Calculated properties

Crystal	Space group	System	Functional	Result
Zr3GeN	Cmcm	O substituting for N, 1 in 6	r2SCAN meta-GGA	ΔE_sub -1.7 eV
PbCdSn2Se4	Pmmm	-	MS-PBEl	ΔH_f -0.4 eV/atom
ScIn₂CrO₆	R3, rhombohedral	gallium atom occupying an indium lattice site (GaIn) (site 2 of 2), substituted fraction x = 1/8	HSE06 hybrid DFT	ΔE_sub -0.5 eV
WMo₂S₃Te₃	Cm, monoclinic	ultrathin sheet, 1-layer	PET-OMat-S+D3(BJ) (machine-learned potential)	cleavage energy E_cl 0.6 J/m^2
ordered BaInAs₀.₇₅P₀.₂₅	Pm, monoclinic	-	SevenNet-0 (machine-learned potential)	polycrystalline shear wave velocity 1.478 km/s; Debye temperature from elastic constants 153.9 K
Sc3Se	-	(001) film, about 8 Å thick	PBEsol+SOC	DOS near E_F (about ±0.2 eV) 1.249 states/eV per atom
CuAg₃Bi₂O₈	P-1, triclinic	-	DFT (PBEsol)	DOS near E_F (about ±0.4 eV) 0.474 states/eV per atom; E_mix (ref. Cu₂BiO₄ and Ag₂BiO₄, both I41/a) 4.229 meV per atom
ScRe2	P63/mmc	-	r2SCAN meta-GGA	DOS near E_F (about ±0.4 eV) 0.646 states/eV per atom